{"formula": "InGa3Sb2As2", "sg": "R3m", "xc": "HSE06", "volume [Å3/atom]": 27}
{"formula": "Cd2ZnTe3", "sg": "P3m1", "case": "biaxially strained by +0.5% in the (0001) plane", "xc": "PBEsol", "lowest optical phonon frequency at Γ (imaginary shown as negative) [cm-1]": 27.04}